| Formula | Space group | Method | Calculated E_gap [eV] |
|---|---|---|---|
| Ni2Pd2GeSi3 | Pm, monoclinic | AM05 | 0.00 |